Simulation summary

Pᵢ in Ta [#229] (p(P2) = 1 bar, compound formation neglected) was studied in RPBE on rescaled r²SCAN geometries (remark: not checked against measurements; beyond the dilute limit, so only a formal value), where its log10 of the phosphorus solubility (atoms per host atom) at 100 °C equals -0.4.
Pᵢ in TaN [#187] (P on the N site with the host atom pushed off it, p(PH₃) = p(H₂) = 1 bar, assuming no compound formation) was studied in PBEsol on rescaled r²SCAN geometries (remark: not checked against measurements; the small cell strains the interstitial, raising its energy), where its log10 of the phosphorus solubility (atoms per host atom) at 100 °C equals -94.6, its log10 of the phosphorus solubility (atoms per host atom) at 400 °C equals -52.1 and its log10 of the phosphorus solubility (atoms per host atom) at 800 °C equals -32.3.